Computed values

formula; space group; case; theory; remark; result
gallium monoarsenide (GaAs); F-43m, #216; O_i at the 90° Ga-core Shockley partial, Burgers vector 1/6⟨112⟩, line along ⟨110⟩, glide plane (111), core structure: glide set, with the double-period reconstruction, one defect per 16.0 Å of line; dielectric-dependent r²SCAN hybrid on r²SCAN geometries; "the same calculation in r2SCAN missed its lab check in Si; includes the potential of a charged line, which depends on the cell"; defect–dislocation interaction energy at E_F = E_g/2 above the VBM, attraction counted as positive, charge +2 at the core and 0 in bulk 1.55 eV
gallium(III) antimonide (GaSb); F-43m, #216; phosphorus on the antimony sublattice at the Sb-core 30° Shockley partial dislocation, Burgers vector 1/6⟨112⟩, line along ⟨110⟩, glide plane (111), core structure: glide set, with its core atoms paired along the line, one defect per 17.3 Å of line; r2SCAN; this method missed its lab check in Si; dislocation binding energy of the defect with charge 0, positive if attractive 0.27 eV
SiC; F-43m; Mg on Si's site at the Si core of the Lomer edge dislocation, Burgers vector 1/2⟨110⟩, line along ⟨110⟩, glide plane (001), core structure: 5/7 ring, one defect per 12.3 Å of line; r2SCAN; "this method missed its lab check in Si; the crystal between the cell's cores is strongly sheared"; "binding energy to the dislocation (positive = attractive) at a Fermi level 0.34 eV above the VBM 1.97 eV; binding energy to the dislocation (positive = attractive) at a Fermi level 1.66 eV above the VBM 1.67 eV"
elemental silicon (Si); Fd-3m, #227; palladium interstitial at the extrinsic Frank partial, Burgers vector 1/3⟨111⟩, line along ⟨110⟩, fault plane (111), core structure: 5/7 ring, with every atom fourfold, one defect per 15.4 Å of line; r2SCAN; this method missed its lab check; "binding energy to the dislocation (positive = attractive) at a Fermi level 0.16 eV above the VBM 1.04 eV; binding energy to the dislocation (positive = attractive) at a Fermi level 0.42 eV above the VBM 1.04 eV"